orthorhombic Sb2TeSe2 (Pnma, #62) | r²SCAN+rVV10 | net magnetization 0.0 μB per atom
orthorhombic tungsten silicide (WSi) (Cmcm, #63) | DFT (r2SCAN) | net magnetization 0.0 μB per atom